Calculated properties

[DFT (LDA)] Ca2SrAs2P (space group Amm2) (remark: doubtful: it includes the strain energy of another functional's geometry): energy of mixing from Ca3As2P and Sr3As2P in the P-62m structure = 12.39 meV/atom